When a (110) film of Ti2HgSn (about 7 Å thick ({101} on the underlying tetragonal axes), with Zn for the outermost Hg) is calculated with DFT-PBEsol, the density of states within about 0.2 eV of the Fermi energy is 0.984 states/eV per atom, the spin polarisation in the vicinity of the Fermi level is -12.00 % and the maximum spin magnetic moment on a single atom is 0.524 Bohr magnetons.
When the (11$\bar{2}$0) SnCd$_{2}$Se$_{2}$Te surface (P$\bar{3}$m1, No. 164) (film thickness 8.3 Å) is calculated with MACE-MPA-0 (machine-learned potential), the surface energy per unit area is 0.2 J/m^2.
We ran DFT (r2SCAN) on the point defect Mn$_{Mg}$ (site 3 of 3) in ordered MgSe$_{0.4}$Te$_{0.6}$ (C2/m, No. 12) (sublattice concentration 1/15) and found that its ΔE$_{sub}$ is 1.0 eV.
When ordered Ge$_{0.75}$Si$_{0.25}$ (Cm, No. 8) is calculated with DFT-PBE, the calculated max. energy gap near E$_{F}$ is 0.310 eV and the calculated electronic gap between occupied and empty levels is 0.310 eV.